First-principles data

| Crystal | Symmetry | Case | Theory | Remark | Result |
|---|---|---|---|---|---|
| Rh2Al3 | P-3m1 | - | HSE12s | - | mean density of states in a window of roughly ±0.2 eV centred on E_F 0.472 states/eV per atom |
| VHf2NbO8 | Cmm2 | - | optB88-vdW | - | mean density of states in a window of roughly ±0.4 eV centred on E_F 0.318 states/eV per atom; DOS spin polarization near E_F 98.72 %; largest on-site spin moment 1.726 μ_B |
| Ru4Cu | Immm | - | SCAN+rVV10 | - | calculated energy band gap 0.00 eV |
| IrNiPd4 | Amm2 | +1.5% biaxial strain parallel to (001) | MACE-MPA-0 (machine-learned potential) | - | V/N 14.8 Å^3/atom |
| Si4H8N2S2 | C2/c | - | DFT (LDA) | doubtful | hole conductivity effective mass (directional harmonic mean) 4.190 m₀ |
| InGaPAs | Pmm2 | - | DFT-PBEsol | - | calculated energy band gap 0.28 eV |
| rocksaline MgWN2 | - | - | r2SCAN+SOC | - | hole conductivity effective mass (directional harmonic mean) 0.376 m₀ |
| Pt8Ni | I4/mmm | - | DFT (LDA) | - | mean density of states in a window of roughly ±0.2 eV centred on E_F 1.672 states/eV per atom; DOS spin polarization near E_F -22.63 %; largest on-site spin moment 0.719 μ_B |
| wurtzite HgS | P63mc | - | DFT (r2SCAN) | doubtful: it includes the strain energy of another functional's geometry | ΔE relative to P3221 19.22 meV per atom |
| La4Zn2Mg | R-3m | - | r2SCAN+SOC | - | V/N 29.6 Å^3/atom |
| Pd2AgCu3 | I4/mmm | - | DFT (r2SCAN) | - | unit-cell parameter a 4.246 Å; lattice constant c 18.03 Å; ρ 10.45 g/cm³; average nearest-neighbor distance 2.587 Å; minimum nearest-neighbour distance for Pd 2.570 Å |
| K4Cd4As2BiSb | I4mm | -2.4% biaxial strain parallel to (110) | AM05 | doubtful: the gap is so narrow that the bands may be crossed or inverted | calculated energy band gap 0.06 eV |